Calculated properties

formula & space group & case & theory & remark & result \\
\hline
RhPt2Bi4 & C2/m & (001) surface, 6.1 Å film & MS1 & - & WF 3.99 eV \\
monoclinic RbAgS3 & C2/c, #15 & - & PET-OMat-S (machine-learned potential) & without LO-TO splitting & ω_max(Γ) 413 cm^-1 \\
Mo5S6Se4 & Cm & sheet, 1 layer & r2SCAN+D3(BJ) & - & computed direct gap Eg,dir 1.694 eV \\
rhombohedral tricalcium tungstate & R-3, #148 & Ta_W defect (site 1 of 2), substitution level 1/4 & vdW-DF-cx & - & total spin moment per cell 0.941 μB; max. atomic spin moment ms 0.077 μB \\
tetragonal Ti3GaC & P4/mbm, #127 & (100) surface plane, 11.6 Å thick & r2SCAN & - & average nearest-neighbor distance ⟨dNN⟩ 2.185 Å; slab thickness between the outermost nuclei 10.84 Å; shortest interatomic contact 1.947 Å \\
monoclinic HfTaNiSi2 & C2/m, #12 & (010) surface plane, 7.6 Å thick & r2SCAN+rVV10 & - & computed bandgap 0.00 eV \\
orthorhombic ordered GaP0.25As0.5Sb0.25 & Amm2, #38 & Se_P defect, substitution level 1/4 & r2SCAN & - & lattice parameter a 4.085 Å; lattice parameter b 8.160 Å; lattice constant c 11.55 Å; average distance from the dopant site to its 4 nearest neighbors 2.610 Å; relative change in volume per atom 2.062 % \\
rhombohedral lanthanum lutetium oxide & R-3, #148 & (10-11) surface plane, 9.6 Å thick & PBEsol & - & E_vac − E_VBM 3.89 eV \\
Ba6NO3F2 & C2/m & (010) surface, 11.7 Å film & r2SCAN & - & DOS within ~0.2 eV of EF 0.316 states/eV per atom \\
monoclinic MgCdZn4O6 & C2/m, #12 & (100) surface plane, 13.0 Å thick & WC & doubtful: it includes the strain energy of another functional's geometry & surface energy per unit area 1.17 J/m^2 \\
monoclinic Sc6ZnSe5 & C2/m, #12 & neutral V_Se defect (site 1 of 3), 36-atom simulation cell & r2SCAN & - & DOS within ~0.4 eV of EF 0.422 states/eV per atom \\
tetragonal Sc2Cu2Sn & P4/mbm, #127 & (100) surface plane, 3.5 Å thick & HSE06 & - & WF 3.59 eV \\